## LiRaI3 (Pm-3m)
HSE06 hybrid DFT results
computed E$_{g}$ (direct): 3.47 eV

## KCuSe (P4/nmm, #129)
HSE06 hybrid DFT results
computed E$_{g}$ (direct): 1.43 eV